First-principles data

MgZnO2 (space group R3m), (11-20) surface, 8.1 Å film; r2SCAN; surface energy γ: 1.33 J/m2
YMn6SnGe5 (space group P-6m2); PBEsol; net magnetization: 0.90 μB/atom
NbVSn2O8 (space group Immm); SevenNet-0 (machine-learned potential); shear modulus (VRH average): 60.84 GPa; VRH-averaged elastic modulus E: 163.4 GPa; largest normal-mode wavenumber at the simulation cell's Brillouin-zone center: 735.6 cm-1; νH: 0.343; speed of sound (longitudinal, polycrystalline): 6.612 km s⁻¹; transverse elastic wave velocity in the polycrystal: 3.235 km s⁻¹
PdCo2 (10-10) surface (space group P-3m1), slab thickness = 11.4 Å; PBE; computed energy band gap: 0.00 eV
zinc-blende SiGe (space group F-43m); PBE (remark: doubtful: it includes the strain energy of another functional's geometry); ΔHf: 0.03 eV per atom
TaSTe (space group R3m), sheet, layer count 4; r²SCAN+D3(BJ); cleavage energy Ecl: 0.48 J/m2
wurtzite tin monocarbide (10-10) surface, 15.4 Å layer with hydrogen surface passivation; HSE06; computed energy band gap: 2.46 eV
epsilon-InSe (space group P-6m2), sheet, 1 layer; HSE06@PBE; valence band maximum below the vacuum level: 6.45 eV
MgZnSSe (space group P3m1), (11-20) surface, 6.1 Å film; PBEsol+D3(BJ); valence band maximum below the vacuum level: 6.12 eV
InTe (indium(II) telluride) (space group I4/mcm), (101) surface, slab thickness = 8.1 Å; PBEsol; CBM depth below vacuum: 4.07 eV
ReSTe (001) surface (space group F-43m), slab thickness = 15.0 Å; r2SCAN; mean nearest-neighbor separation: 2.475 Å; extent of the slab's atomic coordinates along the surface normal: 13.36 Å; minimum nearest-neighbour distance: 2.272 Å
SnGe3 (001) surface (space group C2/m), 14.3 Å layer with hydrogen surface passivation; PET-OMat-S (machine-learned potential); surface formation energy with respect to the bulk and H2 molecules: 0.521 J/m2
δ′-niobium(III) nitride (10-10) surface, slab thickness = 10.3 Å; PBE; DOS within ~0.2 eV of EF: 0.504 states/eV per atom
WMo3Se8 (space group P-6m2), In substituting for Mo (site 1 of 2), 1 in 9; PBEsol; computed occupied-unoccupied gap: 0.000 eV
MgCdZn2O4 (space group P3m1); MACE-MPA-0 (machine-learned potential); incompressibility: 110 GPa
wurtzite cadmium monoxide (10-10) surface (space group P6_3mc), slab thickness = 12.6 Å; PBE+D3(BJ); computed minimum direct band gap: 0.340 eV; vs lab value: bulk CdO (rocksalt, Fm-3m): smallest direct gap = 2.3 eV (optical band gap)
In3GaAsP3 (space group Pm); MACE-MPA-0+D3(BJ) (machine-learned potential); mean atomic volume: 25.1 Å³/atom
MgZn3O4 (space group Pm-3m); r2SCAN; cell parameter a: 4.259 Å
cubic Ag2O (space group Pn-3m), (111) surface, 8.1 Å film; LDA; CBM depth below vacuum: 5.00 eV
Al5B2P7 (space group Cm), neutral Va_{Al} center (site 1 of 3), periodic cell with 28 atoms; r2SCAN; mean radial shift ⟨Δr⟩ of the defect's first neighbours (negative if inward): -0.271 Å; maximum host-atom displacement Δr_max: 0.521 Å
Cd2SbPS6, neutral Sb_{Cd} center in a sheet, periodic cell with 30 atoms; HSE06 (remark: doubtful); net spin magnetization integrated over the cell: 1 Bohr magnetons
HfN (hafnium(III) nitride) (space group P6_3/mmc), (10-10) surface, slab thickness = 10.8 Å; PBEsol; mean nearest-neighbor separation: 2.206 Å; extent of the slab's atomic coordinates along the surface normal: 9.484 Å; minimum nearest-neighbour distance: 2.162 Å
PtNiSi2 (010) surface (space group Pmn2_1), slab thickness = 5.4 Å; r2SCAN; N(EF): 0.699 states/eV per atom
Zn3CoBr8, sheet; PBEsol; CBM depth below vacuum: 5.70 eV